First-principles data

r2SCAN gives B2 Ca1 Pt5 (Immm) a distance between the nearest platinum and boron atoms of 2.09 Å and a distance between the nearest calcium and platinum atoms of 3.06 Å.
r2SCAN gives Co1 Ga1 Ir1 Mg1 (F-43m) a distance between the nearest cobalt and gallium atoms of 2.60 Å, a distance between the nearest magnesium and cobalt atoms of 2.60 Å and a distance between the nearest magnesium and iridium atoms of 2.60 Å.